First-principles data

Calculations on Ba0.5Sr0.5TiO3/SrTiO3 on SrTiO3(001) with a dielectric-dependent hybrid + spin-orbit coupling yield a hole barrier from the first layer into the second of 0.0376 eV, a theoretical first layer's gap of 3.30 eV and a theoretical second layer's gap of 3.45 eV.